Calculated properties

Co4Ti3Mn in Im-3m
functional: r2SCAN+rVV10
computed E_g: 0.00 eV

orthorhombic Cs2KNaOI2 in #71, biaxial ε_∥ = +1.2%, (001) plane
functional: PET-OMat-S (machine-learned potential)
ΔE vs. the undeformed cell: 1.199 meV per atom
mean in-plane stress σ_∥ (positive = tensile): 0.394 GPa

cubic TiTaVRh in #216
functional: HSE06
remark: doubtful: it includes the strain energy of another functional's geometry
formation energy per atom: -0.41 eV/atom

tetragonal PtLi2In in #123
functional: r²SCAN
DOS near E_F (about ±0.2 eV): 0.329 states/eV per atom
mean carrier speed at the Fermi energy: 8.557 10⁵ m/s
isotropically averaged Drude plasma energy: 6.992 eV
free-carrier plasma energy in the ab plane: 7.436 eV
Drude plasma frequency for light polarized along c: 6.008 eV
ρ × λ (directional average): 10.26 10⁻¹⁶ Ω m²

TaNbAs2 in Imm2
functional: rSCAN
computed E_g: 0.00 eV

hexagonal Pd2Ge in #189, biaxial ε_∥ = -3%, (0001) plane
functional: MS-B86bl
DOS near E_F (about ±0.2 eV): 0.220 states/eV per atom
ΔE vs. the undeformed cell: 16.95 meV per atom
mean in-plane stress σ_∥ (positive = tensile): -5.458 GPa

rhombohedral Cd4PbS4Se in #160
functional: PET-OMat-S (machine-learned potential)
mean atomic volume: 28.7 Å^3/atom

monoclinic Na3BiSb2Te6 in #12
functional: r²SCAN
mean atomic volume: 32.2 Å^3/atom

orthorhombic RuPt5 in #65
functional: HSE06
θ_D from the mean sound velocity: 280.5 K

Ni4N in Pm-3m, +1.2% biaxial strain in the (001) plane
functional: CHGNet 0.3.0 (machine-learned potential)
lowest zone-center optical phonon frequency (negative if imaginary): -137.8 cm⁻¹

rhombohedral LaNi2Sn in #166
functional: r²SCAN
DOS near E_F (about ±0.2 eV): 0.794 states/eV per atom
mean carrier speed at the Fermi energy: 3.783 10⁵ m/s
isotropically averaged Drude plasma energy: 4.581 eV
free-carrier plasma energy in the ab plane: 5.066 eV
ρ × λ (directional average): 11.76 10⁻¹⁶ Ω m²
ρλ perpendicular to the c-axis: 9.697 10⁻¹⁶ Ω m²

tetragonal SiSe2 in #122, fixed SiS2 cell
functional: LC-ωPBE
computed min. direct gap: 6.987 eV

orthorhombic VP in #63
functional: HSE06
DOS near E_F (about ±0.2 eV): 0.308 states/eV per atom
mean carrier speed at the Fermi energy: 3.627 10⁵ m/s

monoclinic Sr2YBiO6 in #12
functional: r²SCAN
remark: doubtful
hole conductivity effective mass (directional harmonic mean): 1.671 m₀

monoclinic In3P2Sb in #8
functional: HSE06
computed E_g: 0.25 eV

orthorhombic InGa2Al3Sb6 in #25
functional: PBEsol
conduction-band effective mass: 0.04 m₀

MoSbBi in I4/mmm
functional: rVV10
remark: without LO-TO splitting
highest phonon wavenumber at q = 0 (without LO–TO splitting): 229 cm⁻¹

trigonal Sn3PtS6Se2 in #156, -2.4% uniaxial strain parallel to [11-20]
functional: PET-OMat-S+D3(BJ) (machine-learned potential)
remark: without LO-TO splitting
highest phonon wavenumber at q = 0 (without LO–TO splitting): 356 cm⁻¹

BaCaF2Br2 in P4mm
functional: HSE06+BSE
refractive index n at 589 nm with electron-hole interaction: 1.975

orthorhombic MoCo5RhGa in #47
functional: LDA
remark: doubtful: it includes the strain energy of another functional's geometry
formation energy per atom: -0.12 eV/atom

rhombohedral KAg2AsCl6 in #148
functional: PBEsol
lowest zone-center optical phonon frequency (negative if imaginary): 28.14 cm⁻¹
⟨ε_∞⟩: 3.589
n_∞ (orientational average): 1.894
linear birefringence (e-ray index minus o-ray index): -0.361

rhombohedral Ga2Al3As5 in #160
functional: rev-vdW-DF2
remark: doubtful: it includes the strain energy of another functional's geometry
formation energy per atom: -0.42 eV/atom

cubic Hf3Sn in #221
functional: PBEsol
remark: doubtful
DOS near E_F (about ±0.2 eV): 0.942 states/eV per atom

Cs2AlCl5 in P4/mmm
functional: PBEsol
remark: doubtful
hole conductivity effective mass (directional harmonic mean): 1.699 m₀

Mg2Hg2SeTe3 in P-4m2
functional: PBEsol
lowest zone-center optical phonon frequency (negative if imaginary): 22.33 cm⁻¹

NaCaLaBr6 in P3
functional: MS2
computed E_g: 3.76 eV

rhombohedral Zn2SnSiO6 in #146, (11-20)-plane biaxial strain: +3.6%, cell clamped out of plane
functional: PBEsol
ΔE vs. the undeformed cell: 34.80 meV per atom
mean in-plane stress σ_∥ (positive = tensile): 14.40 GPa

trigonal GaAl2P3 in #156, pressurized to 2 GPa
functional: PBEsol
lowest zone-center optical phonon frequency (negative if imaginary): 77.57 cm⁻¹
mean κ_lat (T = 300 K): 46.29 W/mK
phonon thermal conductivity κ_ph in the plane normal to c at 300 K: 51.84 W/mK
c-axis lattice thermal conductivity at 300 K: 35.20 W/mK
isotropic average of the lattice thermal conductivity tensor at 300 K in the absence of isotopic disorder: 47.40 W/mK

cubic SrYAl4 in #216, biaxial ε_∥ = -0.5%, (110) plane
functional: r²SCAN
computed E_g: 0.00 eV

Al5AsSb4 in R3m, +2% uniaxial strain along [1-100]
functional: PBEsol
computed min. direct gap: 0.295 eV

I2Br in C2
functional: LDA
remark: doubtful: it relaxed to a cell whose proportions differ from the given one's by over 8%
lowest zone-center optical phonon frequency (negative if imaginary): 27.64 cm⁻¹

cubic RbKSe in #216
functional: PBEsol
G_Hill: 7.41 GPa
isotropic Young's modulus in the Voigt–Reuss–Hill (VRH) scheme: 19.30 GPa
stiffness matrix element C11: 28.50 GPa
stiffness matrix element C12: 10.25 GPa
stiffness matrix element C44: 6.44 GPa